First-principles data

HSE06 gives W2AlGaO8 (Cm) a theoretical minimum direct band gap of 2.35 eV.
r²SCAN predicts that LaRhGe3 (I4mm) has a crystal density of 7.69 g/cm3, an E_compound − E_competing phases of -54 meV atom⁻¹, an E_coh per atom of 5.00 eV per atom and a DOS at the Fermi level of 0.31 per eV per atom.
r2SCAN, for the best-conducting or the mean polarisation predicts that AlCuLi (P63/mmc) has an energy of the lowest-lying plasmon mode for the most conducting or the mean polarization of 14.12 eV.
r²SCAN predicts that KTaB2O6 (Pmc21) has an average volume per atom of 13.4 Å³ per atom.
HSE06 predicts that ScNaO2 (Fd-3m) has a theoretical energy gap of 5.36 eV.
PBE+D3 gives IrBaN (P4/mmm) a crystal density of 8.98 g/cm3 and a DOS at the Fermi level of 0.31 per eV per atom.
r²SCAN predicts that ZnLiKO2 (C2/m) has a crystal density of 3.60 g/cm3, an E_compound − E_competing phases of 7 meV atom⁻¹ and an E_coh per atom of 3.62 eV per atom.
HSE06 gives Rb2HfSb2O6 (R-3m) a theoretical energy gap of 4.56 eV.